1. ScHfN2 in P4/mmm, Sn substituting for Hf, 1 in 8: r²SCAN+SOC average DOS within approximately ±0.4 eV of the Fermi level 0.247 states/eV per atom
2. MoP2 in Cmc21: r²SCAN+D3(BJ) average DOS within approximately ±0.4 eV of the Fermi level 0.163 states/eV per atom
3. InSb-IV in Cmcm, S substituting for Sb (6-fold site), 1 in 12: r²SCAN-L average DOS within approximately ±0.4 eV of the Fermi level 0.340 states/eV per atom
4. PtPd3Ni4Si8 in Pm: DFT (PBEsol) average DOS within approximately ±0.4 eV of the Fermi level 0.267 states/eV per atom